Formula	System	Method	Remark	Result
gas-phase reaction BiH2(NMe2) → BiH2 + NMe2	-	PBE0-D3(BJ)	-	Bi-N bond length to the leaving ligand in the reactant 2.143 angstrom; total Wiberg-Mayer bond order to the leaving ligand 0.86; compliance-based force constant of the bond that breaks 212 N/m; QTAIM charge of the leaving ligand in the reactant -0.46 e; electronic dissociation energy to frozen fragments 179 kJ/mol
cation-anion co-doped HfO2 (Ta on 3.12% of metal sites, N on 1.56% of anion sites) in the antipolar orthorhombic Pbca phase	stress-free, one quasi-random Hf31TaO63N cell	DFT-LDA	not checked against measurements	relative energy with respect to the ferroelectric Pca2_1 phase -17.9 meV per formula unit
one Rh atom on free-standing pristine monolayer 1T-PtS2	-	RPBE on r2SCAN+rVV10 geometries	not checked against measurements; may not be converged; a trap on the path costs more to leave	through-sheet diffusion barrier from where the atom lands 2.34 eV
transition state of the gas-phase silylation Ti(N(CH3)2)4 + Si2H6 → Ti(N(CH3)2)3(SiH3) + SiH3N(CH3)2	singlet path	ωB97X-D3(BJ)	-	d(Ti–N) of the breaking bond 2.20 angstrom; breaking-bond Ti-N MBO 0.37; d(Si–Si) of the breaking bond 2.59 angstrom; Mayer bond order of the breaking Si-Si bond 0.58; distance between the Ti and Si atoms of the bond being made 2.82 angstrom; Mayer's bond order for the nascent titanium-silicon bond 0.45